Phosphorus on the silicon site adjacent to titanium on the silicon site (PSi–TiSi) in 4H-carborundum (4H polytype, charge 0, spin 1/2, on the quasi-cubic site of Si and the quasi-cubic site of Si, about C1 symmetry, nucleus: Si with 4 C at 1.84 to 1.91 Å, 3.02 Å from the atom with the most spin) was studied in DD-PBE0 on HSE06 geometries (remark: the isotropic part lacks core polarization), where its isotropic ²⁹Si hyperfine coupling a equals -37.2 MHz and its axial ²⁹Si hyperfine coupling b (A∥ = a + 2b) equals -0.78 MHz.
A substitutional bismuth impurity adjacent to a substitutional carbon impurity (BiSi–CSi) in diamond cubic elemental silicon (charge 0, spin 1/2, about C3v symmetry, nucleus: Si with 3 Si at 2.33 to 2.34 Å and 1 Bi at 2.65 Å, 4.42 Å from the atom with the most spin, mean of 3 alike) was studied in DD-PBE0 on HSE06 geometries (remark: the isotropic part lacks core polarization), where its isotropic ²⁹Si hyperfine coupling a equals -18.1 MHz and its axial ²⁹Si hyperfine coupling b (A∥ = a + 2b) equals -8.26 MHz.
Ag on Si's site in beta-Si3N4 (P63/m) (charge +1, spin 2, about Cs symmetry, nucleus: Si with 4 N at 1.71 to 1.74 Å, 4.14 Å from the atom with the most spin, mean of 2 alike) was studied in DD-PBE0 on HSE06 geometries (remark: the ground state is unsure; the isotropic part lacks core polarization), where its isotropic ²⁹Si hyperfine coupling a equals 5.29 MHz and its axial ²⁹Si hyperfine coupling b (A∥ = a + 2b) equals -0.29 MHz.
Titanium on the hafnium site adjacent to a vacancy on the hafnium sublattice (TiHf–VHf) in HfSiO₄ (hafnium(IV) silicate) (I4₁/amd, No. 141) (charge -1, spin 1/2, about C1 symmetry, nucleus: Si with 4 O at 1.61 to 1.69 Å, 1.69 Å from the atom with the most spin) was studied in HSE06 (remark: this charge is never the stable one; the isotropic part lacks core polarization), where its isotropic ²⁹Si hyperfine coupling a equals 32.8 MHz and its axial ²⁹Si hyperfine coupling b (A∥ = a + 2b) equals -1.06 MHz.
Carbon on the silicon site adjacent to interstitial sodium (C_Si–Naᵢ) in α-quartz silicon(IV) oxide (P3₂21, No. 154) (charge 0, spin 1/2, about C1 symmetry, nucleus: Si with 4 O at 1.60 to 1.65 Å, 2.65 Å from the atom with the most spin) was studied in PBEsol on HSE06 geometries (remark: the isotropic part lacks core polarization), where its isotropic ²⁹Si hyperfine coupling a equals -20.3 MHz and its axial ²⁹Si hyperfine coupling b (A∥ = a + 2b) equals -2.17 MHz.
Cobalt on the silicon site (CoSi) in Si₂N₂O (disilicon dinitride oxide) (Cmc2₁, No. 36) (charge +1, spin 3, about C1 symmetry, nucleus: Si with 1 O at 1.63 Å and 3 N at 1.71 Å, 3.18 Å from the atom with the most spin) was studied in PBEsol on HSE06 geometries (remark: not a gapped ground state in this method; the isotropic part lacks core polarization), where its isotropic ²⁹Si hyperfine coupling a equals -3.55 MHz and its axial ²⁹Si hyperfine coupling b (A∥ = a + 2b) equals -0.76 MHz.